| compound | system | method | remark | distance from the attacked La to the leaving O [Å] | distance from the attacked La to the molecule's F [Å] | distance from the molecule's F to the transferred H [Å] | distance from the leaving O to the transferred H [Å] |
|---|---|---|---|---|---|---|---|
| La2Si2O7 in non-crystalline form | reaction La-O + HF → La-F + H-O of one molecule with one La-O bond, at one 2.38 Å bond picked for a low transition state, with the attacked La bonded to 6 O, and the leaving O to 1 Si and 2 La at angles of 105° and 138° to the bond, in the product | r2SCAN+rVV10 | a learned potential made the glass; other bonds change too; the molecule falls apart with no barrier; the attacked bond doesn't fully break | 2.58 | 2.71 | 2.31 | 1.03 |
| LaAlO3 in non-crystalline form | reaction La-O + HF → La-F + H-O of one molecule with one La-O bond, at one 2.53 Å bond picked for a low transition state, with the attacked La bonded to 6 O, and the leaving O to 1 Al and 3 La at angles of 96°, 98° and 174° to the bond, in the product | r2SCAN+rVV10 | a learned potential made the glass; other bonds change too; the molecule falls apart with no barrier; the attacked bond doesn't fully break | 2.87 | 2.62 | 1.78 | 0.98 |